First-principles data

We ran r²SCAN+U on NaFe3(PO4)3 in C2/c and found that its Vzz at the Na nucleus is -1.69 ×10²¹ V/m², its asymmetry parameter of the electric field gradient at Na is 0.94, its abs(CQ) for Na is 4.24 MHz and its highest ν_NQR(Na) is 2.42 MHz.

When tetragonal barium iridium boride BaIr4B4 in #86 is calculated with r²SCAN, the mean atomic volume is 13.4 Å3/atom.